Simulation summary

In experiments on ZrO2 (phase not stated), the electron affinity is 2.5 eV. According to r2SCAN meta-GGA, the (100) surface of ZrO2 (space group P42/nmc) (10.8 Å film) has an electron affinity of 2.07 eV.
According to r2SCAN meta-GGA, In substituting for Ga (site 3 of 4) in Ga4Al2N3As3 (space group P3m1) (1-in-12 replacement) has a density of states within about 0.4 eV of the Fermi level of 0.067 states/eV per atom.